Simulation summary

We ran r2SCAN+rVV10 on the (100) surface of MgHg4Te5 (I-4m2) and found that its specific surface energy is 0.30 J/m^2.
When Ni9Y2Gd (10-14) (#166) is calculated with r²SCAN, the workfunction is 3.22 eV.